Calculated properties

HfTiS₄ [No. 10], 2D sheet, 2-layer-thick film / PBE / electron affinity (EA) 5.7 eV
GaAl₄P₅ [No. 119], (100) face, 7.8 Å thick film / BLYP+D3 / electron affinity (EA) 3.8 eV
Cd₅STe₄ [No. 160], (11-20) face, 6.9 Å thick film / PBE+D3 / electron affinity (EA) 3.9 eV
SnGe₃N₂Br₂, 2D sheet / SCAN (remark: doubtful) / electron affinity (EA) 4.6 eV
AlN, sheet / r²SCAN / electron affinity (EA) 2.1 eV
SnSe₂ (stannic selenide) [No. 122], (110) face, 22.3 Å thick film / PBE / electron affinity (EA) 5.0 eV; vs lab value: SnSe2 (P-3m1): electron affinity 5.18 eV (n-type)
HfSSe [P3m1], sheet, 5 layers / PBE+D3(BJ) / electron affinity (EA) 5.1 eV
CdZn₄S₃Te₂ [No. 160], (11-20) face, 4.1 Å thick film / PBE / electron affinity (EA) 3.3 eV
Ge₂SSe, neutral Se vacancy defect (v_Se) in a sheet, 32-site supercell / LDA (remark: doubtful) / electron affinity (EA) 3.9 eV
ZnI₂ (zinc(II) iodide) [No. 137], 2D sheet, 3-layer-thick film / SCAN / electron affinity (EA) 3.3 eV
CaCN2 [R-3m], (11-20) surface, 3.7 Å film / PBE / electron affinity (EA) 2.0 eV
MgLiBi [No. 216], (110) face, 6.9 Å thick film / BLYP / electron affinity (EA) 2.8 eV